Calculated properties

When a freestanding 0.72 nm thick membrane with (0001) surface orientation, made of TaN (tantalum mononitride) in P-6m2, No. 187 (5 atomic layers, both faces Ta-terminated, with 6.7 N atoms/nm² adsorbed in an ordered layer on the top face, 300 K, current along [1-100]) is calculated with PBEsol + non-self-consistent spin-orbit coupling on rescaled r2SCAN geometries (remark: not checked against measurements; for the clean film: functionals differ widely on its moments), the G_bal/G_bal,clean along the same crystal direction is 0.824.
We ran RPBE on rescaled r2SCAN geometries on a freestanding 0.8 nm thick membrane with (0001) surface orientation, made of MoP (molybdenum phosphide) in P-6m2, No. 187 (5 atomic layers, both faces Mo-terminated, with 5.5 Cl atoms/nm² adsorbed in an ordered layer on the top face, 300 K, current along [1-100]) (remark: not checked against measurements; the adsorbed atoms are so close that they probably repel and overlap; for the clean film: functionals differ widely on its moments) and found that its G_bal/G_bal,clean along the same crystal direction is 0.724.
When a freestanding 1.76 nm thick membrane with (111) surface orientation, made of Rh (metallic rhodium) in Fm-3m, No. 225 (8 atomic layers, with 8 O atoms/nm² adsorbed in an ordered layer on the top face, 300 K, current along [10-1]) is calculated with RPBE on rescaled r2SCAN geometries (remark: not checked against measurements; functionals differ widely on its moments; for the clean film: the relaxation wasn't fully converged), the G_bal/G_bal,clean along the same crystal direction is 0.856.
When a freestanding 0.84 nm thick membrane with (001) surface orientation, made of NiSi (nickel monosilicide) in Pnma, No. 62 (12 atomic layers, both faces Si-terminated and cut 0.59 Å above the next Ni layer, with 5.9 F atoms/nm² adsorbed in an ordered layer on the top face, 300 K, current along [100]) is calculated with PBEsol on rescaled r2SCAN geometries (remark: not checked against measurements; for the clean film: a slightly lower magnetic state may exist), the G_bal/G_bal,clean along the same crystal direction is 0.819.
We ran PBEsol on rescaled r2SCAN geometries on a freestanding 0.63 nm thick membrane with (100) surface orientation, made of Mo (molybdenum) in Im-3m, No. 229 (4 atomic layers, with 10.1 F atoms/nm² adsorbed in an ordered layer on the top face, 300 K, current along [001]) (remark: not checked against measurements; for the clean film: functionals differ widely on its moments) and found that its G_bal/G_bal,clean along the same crystal direction is 0.642.